DFT results

According to r²SCAN+rVV10 with HSE06 band edges, tetragonal SrMoO<sub>4</sub> (001) covered by hexagonal Nb<sub>5</sub>N<sub>6</sub> (10-10) (remark: this method failed a lab check: a barrier's change between two metals on one substrate) has an electron injection barrier of 0.71 eV and a hole injection barrier of 4.47 eV.

At the r²SCAN with HSE06 band edges level, Ti<sub>4</sub>P<sub>3</sub> deposited on Si (100) (remark: this method failed its lab check) shows an electron injection barrier of 0.35 eV and a hole injection barrier of 0.77 eV.

At the r²SCAN+rVV10 with HSE06 band edges level, perovskite CaSnO<sub>3</sub> (010) covered by monoclinic CuAl (001) (remark: this method failed a lab check: a barrier's change between two metals on one substrate) shows an electron injection barrier of 0.71 eV and a hole injection barrier of 3.49 eV.

According to r²SCAN with HSE06 band edges, BePd on AlGaN2(000-1) (remark: this method failed its lab check) has an electron injection barrier of 1.90 eV and a hole injection barrier of 2.28 eV.

According to r²SCAN with HSE06 band edges, V<sub>2</sub>C deposited on GaN (0001) (remark: this method failed its lab check) has an electron injection barrier of 0.02 eV and a hole injection barrier of 3.13 eV.

According to r²SCAN with hybrid band edges, an InGaP<sub>2</sub> channel with an amorphous HfSrO<sub>3</sub> dielectric (remark: a learned potential made the glass; this method failed its lab check) has a conduction band offset (insulator relative to the semiconductor) of 1.654 eV and a valence band offset (semiconductor relative to the insulator) of 2.245 eV.

At the r²SCAN+rVV10 with HSE06 band edges level, Sn (100) on Ta<sub>2</sub>O<sub>5</sub> (110) (B-type pentoxide type) shows an electron injection barrier of 1.75 eV.

According to r²SCAN with HSE06 band edges, ZrTe<sub>3</sub> deposited on 3C-SiC (100) (remark: this method failed its lab check) has an electron injection barrier of -0.12 eV and a hole injection barrier of 2.35 eV.

According to r²SCAN+rVV10 with HSE06 band edges, Sn (100) on LaScO<sub>3</sub> (100) (orthorhombic perovskite type) has an electron injection barrier of 2.13 eV.

At the r²SCAN with hybrid band edges level, a 4H-SiC channel with an amorphous Ga<sub>0.6</sub>Ge<sub>0.4</sub>O<sub>1.7</sub> dielectric (remark: a learned potential made the glass; this method failed a lab check: barrier for electrons) shows a conduction band offset (insulator relative to the semiconductor) of -0.692 eV.

According to r²SCAN+rVV10 with HSE06 band edges, I41/amd Sn(110) on P212121 Ag2SiO3(011) (remark: this method failed a lab check: a barrier's change between two metals on one substrate) has an electron injection barrier of 0.33 eV and a hole injection barrier of 1.69 eV.

At the r²SCAN+rVV10 with HSE06 band edges level, Ti(0001) on ZnF2(100) (rutile structure) (remark: the interface didn't stay intact) shows an electron injection barrier of 1.20 eV.